Calculations on the (110) surface of CoNi2 (C2/c) (10.6 Å film) with r2SCAN+rVV10 yield an electronic DOS in a window of about ±0.2 eV centered on the Fermi energy of 0.972 states/eV per atom, a spin polarisation near the Fermi level of -71.52 % and a highest spin moment of any atom of 2.050 Bohr magnetons. Calculations on a neutral Ga vacancy (site 2 of 4) in InGa4AlSb6 (Pm) (24-atom cell, from the pure elements) with HSE06 hybrid DFT (remark: doubtful: it includes the strain energy of another functional's geometry) yield a ΔEf of 2.98 eV. Calculations on a P atom occupying an O lattice site (P_O) (next to 1 Ga and 2 Ta) in wolframite-type GaTaO₄ (on 1 of 16 sublattice sites) with DFT (PBEsol) yield a M_tot per cell of 1 Bohr magnetons and a highest spin moment of any atom of 0.119 Bohr magnetons. Calculations on the rhombohedral AgCrTe₂ (10-10) surface (R-3m) (5.7 Å thick) with WC yield an electronic DOS in a window of about ±0.2 eV centered on the Fermi energy of 0.479 states/eV per atom, a spin polarisation near the Fermi level of 46.25 % and a highest spin moment of any atom of 3.981 Bohr magnetons. Calculations on the orthorhombic RbAuSe (100) surface (Cmcm) (13.5 Å thick) with DFT-LDA yield an ionization potential (IP) of 4.57 eV. Calculations on hexagonal Ca₃PdIn₃Sn₂ (P-62m) with SevenNet-l3i5 (machine-learned potential) yield a bulk modulus of 43 GPa. With r2SCAN meta-GGA, we obtain for monoclinic Be₂CdSe₃ (Cc) a formation energy of -0.83 eV per atom. With r2SCAN meta-GGA, we obtain for a neutral Sr vacancy (site 2 of 2) in Sr4TiCoO8 (Cmmm) (28-atom cell) a M_tot per cell of 4 Bohr magnetons and a highest spin moment of any atom of 1.283 Bohr magnetons. With SevenNet-l3i5 (machine-learned potential), we obtain for cubic ordered Sc₃Mg₀.₅Zn₀.₅O (Fm-3m) a bulk modulus of 105 GPa. With PET-OMAD-S (machine-learned potential), we obtain for Ga7N3As4 (R3) a formation energy of -0.26 eV per atom. Calculations on a S atom occupying a N lattice site (S_N) in perovskite LaZrNO₂ (on 1 of 8 sublattice sites) with r2SCAN meta-GGA yield a lattice parameter along the a axis of 5.750 angstrom, a lattice constant b of 8.710 angstrom, a unit-cell edge length c of 5.749 angstrom, a ⟨dNN⟩ (dopant site, 4-fold coordination) of 2.665 angstrom and a relative change in volume per atom of 2.233 %. Calculations on tetragonal TaTi₉Rh₆ (P4/mmm) (pair in the middle configuration) with PET-OMAD-S (machine-learned potential) yield an energy change ΔE on forming the pair from isolated defects of 0.005 eV. Calculations on tetragonal LiMnPt₂Sn₂ (P-4m2) with HSE12s yield a theoretical bandgap energy of 0.00 eV. With TM, we obtain for a Te atom occupying a Br lattice site (Te_Br) (next to 2 K, 3 Rb and 1 Tl) in monoclinic Rb₂KTlBr₄ (P2/m) (on 1 of 16 sublattice sites) a M_tot per cell of 1 Bohr magnetons and a highest spin moment of any atom of 0.332 Bohr magnetons. With r2SCAN meta-GGA, we obtain for the monoclinic PdGa₃Sn (010) surface (P2₁/m) (3.9 Å thick) an avg. NN distance rNN of 2.522 angstrom, a geometric slab thickness excluding atomic radii of 2.873 angstrom and a closest atom–atom distance of 2.452 angstrom. With PET-OMat-S (machine-learned potential), we obtain for Eu2ZnIn3 (Cm) a V/N of 27.2 Å³ per atom. With r2SCAN meta-GGA, we obtain for F substituting for O (next to 2 Nb) in NaBa3Nb2O9 (P-3m1) (1 in 18) a substitution energy E_sub of -3.59 eV. With r2SCAN+rVV10, we obtain for monoclinic NbW₂S₄Te₂ (Cm) a V/N of 21.0 Å³ per atom. Calculations on a (110) surface slab of TiRu (ca. 9 Å thick, outermost titanium exchanged for aluminum) with WC yield an electronic DOS in a window of about ±0.2 eV centered on the Fermi energy of 0.617 states/eV per atom. With HSE06 hybrid DFT, we obtain for a neutral Ni vacancy defect (v_Ni) in tetragonal Zr₂Ni₂Sn (P4₂/mnm) (40-atom simulation cell) an electronic DOS in a window of about ±0.4 eV centered on the Fermi energy of 0.402 states/eV per atom. Calculations on the (101) surface of CaRhBi2 (P4/nmm) (8.2 Å film) with DFT (PBEsol) yield a theoretical bandgap energy of 0.00 eV. Calculations on a sheet of CrSeI (Pmmn) (2 layers) with r2SCAN+rVV10 yield a highest spin moment of any atom of 3.058 Bohr magnetons. Calculations on monoclinic Zr₂Nb₉ (C2/m) with r2SCAN-L yield a theoretical bandgap energy of 0.00 eV. With mTASK, we obtain for rhombohedral TiNb₃CN₃ (R3m) an electronic DOS in a window of about ±0.2 eV centered on the Fermi energy of 0.337 states/eV per atom. With HSE06 hybrid DFT, we obtain for a neutral Li vacancy in NaLi2AcP2 (P-3m1) (54-atom cell, from the pure elements) (remark: doubtful: it includes the strain energy of another functional's geometry) a ΔEf of 2.15 eV. With HSE06 hybrid DFT, we obtain for Ti substituting for Mn (site 1 of 2) in Mn4AuC2As (P-6m2) (1 in 16) an electronic DOS in a window of about ±0.4 eV centered on the Fermi energy of 0.355 states/eV per atom, a spin polarisation near the Fermi level of -15.94 %, a M_tot per cell of 44.72 Bohr magnetons and a highest spin moment of any atom of 3.333 Bohr magnetons. Calculations on a neutral Ga vacancy defect (v_Ga) (site 2 of 3) in tetragonal Y₂MnNi₃Ga₄ (P-4m2) (30-atom simulation cell) with DFT (PBEsol) yield an electronic DOS in a window of about ±0.4 eV centered on the Fermi energy of 0.668 states/eV per atom, a spin polarisation near the Fermi level of -10.01 % and a highest spin moment of any atom of 2.925 Bohr magnetons. Calculations on monoclinic ordered In₀.₇₅Al₀.₂₅P₀.₇₅Sb₀.₂₅ (Pm) with HSE06 hybrid DFT yield a theoretical widest DOS gap near the Fermi level EF of 0.579 eV and a theoretical energy gap between occupied and unoccupied states of 0.579 eV. With r2SCAN meta-GGA, we obtain for a neutral Bi vacancy defect (v_Bi) (site 1 of 2) in orthorhombic Y₅SbBi₄ (Immm) (30-atom simulation cell) a mean outward relaxation of the nearest neighbours around the defect of 0.026 angstrom and a maximum host-atom displacement of 0.034 angstrom. With r2SCAN meta-GGA, we obtain for orthorhombic ordered W₀.₅Mo₀.₅ (Amm2) a lattice parameter along the a axis of 4.474 angstrom, a lattice constant b of 4.461 angstrom, a unit-cell edge length c of 9.483 angstrom, a density ρ of 14.73 g/cm^3, an avg. NN distance rNN of 2.733 angstrom and a closest atom–atom distance of 2.733 angstrom. Calculations on a W atom occupying a Nb lattice site (W_Nb) in rhombohedral VTa₂NbC₄ (R-3m) (on 1 of 4 sublattice sites) with DFT (PBEsol) yield an electronic DOS in a window of about ±0.4 eV centered on the Fermi energy of 0.379 states/eV per atom. With MACE-MPA-0 (machine-learned potential), we obtain for orthorhombic Mn₃Fe₂Co (Cmm2) a bulk modulus of 108 GPa.